First-principles data

[r2SCAN+rVV10] CaIrSn (space group P4/nmm): majority-minus-minority spin polarisation of the current = 0.00 %, Fermi velocity (RMS average) = 4.67 10⁵ m/s, smallest unscreened plasma frequency for any polarisation direction = 2.90 eV, resistivity–mean free path product = 20.4 10⁻¹⁶ Ω m², resistivity × electron MFP, best axis = 17.9 10⁻¹⁶ Ω m², resistivity–mean free path product along the least favorable axis = 27.9 10⁻¹⁶ Ω m²
[DFT-r2SCAN] tantalum iron boride TaFeB (space group P-62m, no. 189): majority-minus-minority spin polarisation of the current = -4 %, smallest unscreened plasma frequency for any polarisation direction = 1.79 eV, largest principal plasma frequency = 3.14 eV, resistivity–mean free path product = 24.8 10⁻¹⁶ Ω m², resistivity × electron MFP, best axis = 14.9 10⁻¹⁶ Ω m², resistivity–mean free path product along the least favorable axis = 37.3 10⁻¹⁶ Ω m²
[DFT-r2SCAN] rock-salt zirconium nitride: majority-minus-minority spin polarisation of the current = 0.00 %, smallest unscreened plasma frequency for any polarisation direction = 8.93 eV, largest principal plasma frequency = 8.93 eV, resistivity–mean free path product = 6.7 10⁻¹⁶ Ω m², resistivity × electron MFP, best axis = 6.7 10⁻¹⁶ Ω m², resistivity–mean free path product along the least favorable axis = 6.7 10⁻¹⁶ Ω m²
[DFT-r2SCAN] ordered Ta0.25Nb0.75 (space group Fm-3m, no. 225): majority-minus-minority spin polarisation of the current = 0.00 %, smallest unscreened plasma frequency for any polarisation direction = 8.83 eV, largest principal plasma frequency = 8.83 eV, resistivity–mean free path product = 4.2 10⁻¹⁶ Ω m², resistivity × electron MFP, best axis = 4.2 10⁻¹⁶ Ω m², resistivity–mean free path product along the least favorable axis = 4.2 10⁻¹⁶ Ω m²
[DFT-r2SCAN] Zr4NbC5 (space group R-3m): majority-minus-minority spin polarisation of the current = 0.00 %, smallest unscreened plasma frequency for any polarisation direction = 3.68 eV, largest principal plasma frequency = 4.02 eV, resistivity–mean free path product = 18.5 10⁻¹⁶ Ω m², resistivity × electron MFP, best axis = 17.3 10⁻¹⁶ Ω m², resistivity–mean free path product along the least favorable axis = 21.5 10⁻¹⁶ Ω m²
[DFT-r2SCAN] intermetallic VPd (space group P4/mmm, no. 123): majority-minus-minority spin polarisation of the current = 0.00 %, smallest unscreened plasma frequency for any polarisation direction = 4.49 eV, largest principal plasma frequency = 4.56 eV, resistivity–mean free path product = 8.4 10⁻¹⁶ Ω m², resistivity × electron MFP, best axis = 8.2 10⁻¹⁶ Ω m², resistivity–mean free path product along the least favorable axis = 8.8 10⁻¹⁶ Ω m²
[r2SCAN+rVV10] In3Te2Se2 (space group R-3m): majority-minus-minority spin polarisation of the current = 0.00 %, Fermi velocity (RMS average) = 8.51 10⁵ m/s, smallest unscreened plasma frequency for any polarisation direction = 1.35 eV, resistivity–mean free path product = 40.1 10⁻¹⁶ Ω m², resistivity × electron MFP, best axis = 28.6 10⁻¹⁶ Ω m², resistivity–mean free path product along the least favorable axis = 203.4 10⁻¹⁶ Ω m²
[r2SCAN+rVV10] gold niobium selenide AuNb2Se6 (space group C2/m, no. 12): majority-minus-minority spin polarisation of the current = 0.00 %, Fermi velocity (RMS average) = 3.48 10⁵ m/s, smallest unscreened plasma frequency for any polarisation direction = 0.70 eV, resistivity–mean free path product = 41.7 10⁻¹⁶ Ω m², resistivity × electron MFP, best axis = 18.3 10⁻¹⁶ Ω m², resistivity–mean free path product along the least favorable axis = 242.7 10⁻¹⁶ Ω m²
[DFT-r2SCAN] Cu3Au-type Ir3Sc: majority-minus-minority spin polarisation of the current = 0.00 %, smallest unscreened plasma frequency for any polarisation direction = 6.28 eV, largest principal plasma frequency = 6.28 eV, resistivity–mean free path product = 6.3 10⁻¹⁶ Ω m², resistivity × electron MFP, best axis = 6.3 10⁻¹⁶ Ω m², resistivity–mean free path product along the least favorable axis = 6.3 10⁻¹⁶ Ω m²
[DFT-r2SCAN] Ca2Ta15O32 (space group R-3): majority-minus-minority spin polarisation of the current = 0.00 %, smallest unscreened plasma frequency for any polarisation direction = 0.55 eV, largest principal plasma frequency = 0.60 eV, resistivity–mean free path product = 122.9 10⁻¹⁶ Ω m², resistivity × electron MFP, best axis = 116.5 10⁻¹⁶ Ω m², resistivity–mean free path product along the least favorable axis = 138.1 10⁻¹⁶ Ω m²
[r2SCAN+rVV10] palladium bismuth sulfide Pd3Bi2S2 (space group I213, no. 199): majority-minus-minority spin polarisation of the current = 0.00 %, Fermi velocity (RMS average) = 6.71 10⁵ m/s, smallest unscreened plasma frequency for any polarisation direction = 3.44 eV, resistivity–mean free path product = 29.0 10⁻¹⁶ Ω m², resistivity × electron MFP, best axis = 29.0 10⁻¹⁶ Ω m², resistivity–mean free path product along the least favorable axis = 29.0 10⁻¹⁶ Ω m²
[DFT-r2SCAN] intermetallic LiSrAg2 (space group P63/mmc, no. 194): majority-minus-minority spin polarisation of the current = 0.00 %, smallest unscreened plasma frequency for any polarisation direction = 4.80 eV, largest principal plasma frequency = 4.83 eV, resistivity–mean free path product = 16.9 10⁻¹⁶ Ω m², resistivity × electron MFP, best axis = 16.8 10⁻¹⁶ Ω m², resistivity–mean free path product along the least favorable axis = 16.9 10⁻¹⁶ Ω m²